We ran DFT (r2SCAN) on Ru at the Zn position in wurtzite ZnO (lowest-energy configuration for each charge state) (remark: not checked against measurements) and found that its lowest eigenvalue of the elastic dipole tensor in charge state +2, with the Fermi level at the VBM (positive for lattice expansion) is 6.6 eV, its median eigenvalue of P_ij for q = +2 and E_F = E_v (positive = lattice expansion) is 11.7 eV and its most positive principal value of the elastic dipole tensor for charge state +2, Fermi level pinned at the VBM (positive for an expansive defect) is 11.7 eV.

When Si on La's site next to interstitial H in hexagonal La2O3 (P-3m1) (in its lowest form at each charge) is calculated with DD-r²SCAN (remark: not checked against measurements), the lowest eigenvalue of the elastic dipole tensor in charge state +2, with the Fermi level at the VBM (positive for lattice expansion) is -10.8 eV, the median eigenvalue of P_ij for q = +2 and E_F = E_v (positive = lattice expansion) is -7.4 eV and the most positive principal value of the elastic dipole tensor for charge state +2, Fermi level pinned at the VBM (positive for an expansive defect) is 7.0 eV.

When an interstitial Ru atom in 4H-SiC (lowest-energy configuration for each charge state) is calculated with DD-r²SCAN (remark: not checked against measurements), the lowest eigenvalue of the elastic dipole tensor in charge state +1, with the Fermi level at the VBM (positive for lattice expansion) is 11.4 eV, the median eigenvalue of P_ij for q = +1 and E_F = E_v (positive = lattice expansion) is 20.0 eV and the most positive principal value of the elastic dipole tensor for charge state +1, Fermi level pinned at the VBM (positive for an expansive defect) is 27.1 eV.

When O at the As position paired with an interstitial H atom in B3 AlAs (lowest-energy configuration for each charge state) is calculated with hybrid DFT (HSE06) (remark: not checked against measurements), the lowest principal elastic dipole moment at charge 0 (positive sign: defect expands the lattice) is -17.2 eV, the intermediate principal elastic dipole component, charge 0 (sign convention: positive = expansive) is -14.0 eV and the largest eigenvalue of the defect force-dipole tensor at charge 0 (positive when the defect expands the lattice) is 0.1 eV.